| Crystal | Symmetry | Theory | Result |
|---|---|---|---|
| AgNi2Y3 | P4/mmm | r²SCAN | interband ε2 at 3 eV 8.0; interband ε2 at 5 eV 9.1 |
| Fr2InI6O18 | R-3 | r²SCAN | net spin moment 0.0 μB/atom |
| Pd7P2Te | I4/mmm | r²SCAN | interband ε2 at 3 eV 12; interband ε2 at 5 eV 7.0 |
| Pb2AgK3O6 | C2/m | r²SCAN | electron mass 6° off the a-axis 0.35 m_0; b-axis electron effective mass 0.38 m_0; electron effective mass at 6° from the normal to the ab plane 0.49 m_0 |
| ZnCu3Cs2F12 | R-3m | r²SCAN | electronic density of states at the Fermi level N(EF) 0.24 per eV per atom |
| MoNiF6 | R-3 | r²SCAN+U | local magnetic moment on Ni 1.75 μB; local magnetic moment on Mo -1.11 μB |
| C22H27CoO6Ti | P1 | r²SCAN+rVV10 shifted to the HSE06 gap | absorption threshold for vertical transitions at α = 1 μm⁻¹ 4.13 eV; calculated absorption edge offset above Eg 0.93 eV; absorption threshold for vertical transitions at α = 10 μm⁻¹ 4.45 eV; α at 589 nm (direct transitions only) 0.00 per μm; limiting efficiency of a 0.5-micrometre-thick solar cell based on the direct absorption spectrum 0.7 % |
| Rh3Dy2Ge5 | Ibam | r²SCAN | stiffness matrix element C11 210 GPa; stiffness matrix element C12 120 GPa; stiffness matrix element C13 101 GPa; stiffness matrix element C22 218 GPa; stiffness matrix element C23 111 GPa; stiffness matrix element C33 168 GPa |
| Ga3Au2Y3 | Cmcm | r²SCAN | resistivity–mean free path product along the worst axis 47.3 ×10⁻¹⁶ Ω m² |
| Ga4ZnPt3Y2 | P-4m2 | r²SCAN | DOS at the Fermi level (SOC included) 0.51 per eV per atom |
| La2Pt3Si | Pmm2 | r²SCAN | NN Pt–Si separation 2.37 angstrom; first-neighbor distance r(Pt–Pt) 2.70 angstrom; NN La–Pt separation 3.08 angstrom |
| ordered CaIr2Sn0.5Ge1.5 | P-4m2 | HSE | calculated band gap Eg 0.0 eV |